[ωB97X-D3(BJ)] vapor-phase ligand metathesis of Ta(CH₃)₂Br₃ with Al(CH₃)₃ giving Ta(CH₃)₃Br₂ and Al(CH₃)₂Br: r_Ta–C (new bond in product 1) = 2.14 angstrom, MBO(Ta–C) for the new bond in the first product = 1.11, charge on Ta in the first product from Hirshfeld population analysis = 0.65 e, r_Al–Br (new bond in product 2) = 2.27 angstrom, Mayer bond order of the new Al-Br bond in the second product = 1.12, charge on the aluminum centre in the second product by Hirshfeld partitioning = 0.55 e
[ωB97X-D3(BJ)] the gas-phase protolysis TaH3Cp2 + HCl → TaH3CpCl + CpH: length of the reacting Ta–C bond in the first reactant = 2.38 angstrom, Ta-C Mayer BO (reacting bond, reactant 1) = 2.00, Ta Hirshfeld charge (first reactant) = 0.25 e, length of the hydrogen–chlorine bond that reacts in the second reactant = 1.28 angstrom, MBO(H–Cl) for the reacting bond in the second reactant = 0.99